{"compound": "BiGaO3", "space_group": "Pnma", "system": "(001) surface, 10.8 Å film", "method": "DFT (PBEsol)", "remark": "doubtful: the cells may differ in a second way, such as a distortion that only some of them made, so their differences needn't come from the stated change", "conduction band minimum below the vacuum level [eV]": 2.49}
{"compound": "Ta2NbMo8", "space_group": "C2/m", "system": "(001) surface, 20.5 Å film", "method": "DFT (r2SCAN)", "mean nearest-neighbour (NN) spacing [angstrom]": 2.693, "slab thickness d between the centres of the outermost atoms [angstrom]": 19.60, "smallest interatomic separation [angstrom]": 2.490}
{"compound": "SnZr2MoS8", "space_group": "C2/m", "system": "neutral Zr interstitial (Zr(i)), 24-atom cell", "method": "BLYP", "near-Fermi-level density of states (DOS, window half-width ≈ 0.4 eV) [states/eV per atom]": 0.417}
{"compound": "ordered W0.25Mo0.75Se1.75Te0.25", "space_group": "Pm", "system": "neutral W antisite on the Mo site (WMo) (next to 6 Se), 24-atom cell, from the pure elements", "method": "rev-vdW-DF2", "remark": "doubtful: it includes the strain energy of another functional's geometry", "ΔEf [eV]": 0.39}
{"compound": "ordered CdS0.5Se0.5", "space_group": "Pmm2", "system": "neutral Se monovacancy (VSe) (site 2 of 2), 24-atom cell", "method": "M06-SX", "theoretical widest band gap in the vicinity of the Fermi level [eV]": 1.531, "theoretical highest occupied to lowest unoccupied eigenvalue gap [eV]": 1.531}
{"compound": "Hf3Nb3CoSb2", "space_group": "P-62m", "method": "r2SCAN+rVV10", "near-Fermi-level density of states (DOS, window half-width ≈ 0.4 eV) [states/eV per atom]": 0.503}
{"compound": "Co8In", "space_group": "I4/mmm", "system": "(001) surface, 7.1 Å film", "method": "DFT (r2SCAN)", "electron work function [eV]": 4.32}
{"compound": "beta-zirconium monosilicide", "system": "Co-on-Si substitution (CoSi), 1 in 12", "method": "hybrid DFT (HSE06)", "near-Fermi-level density of states (DOS, window half-width ≈ 0.4 eV) [states/eV per atom]": 0.352}
{"compound": "CsBrClF", "space_group": "P6_3mc", "method": "r2SCAN+D4", "remark": "doubtful: it includes the strain energy of another functional's geometry", "formation energy per atom [eV/atom]": -1.63}
{"compound": "Au (gold)", "space_group": "R-3m", "system": "(0001) surface plane, 21.4 Å film", "method": "PBEsol+D3(BJ)", "remark": "doubtful: it includes the strain energy of another functional's geometry", "surface energy σ [J m-2]": 1.71, "lab value": "Au (Fm-3m): mean surface energy = 1.35 J/m² (solid-vapor interface)"}
{"compound": "Hg2Zn4SeTe5", "space_group": "P3m1", "system": "Au-on-Zn substitution (AuZn) (site 1 of 4), 1 in 12", "method": "DFT (LDA)", "remark": "doubtful: it includes the strain energy of another functional's geometry", "energy of substitution [eV]": 1.15}
{"compound": "V4MoPt5", "space_group": "P4/mmm", "system": "(110) surface plane, 7.6 Å film", "method": "DFT (r2SCAN)", "surface energy σ [J m-2]": 2.81}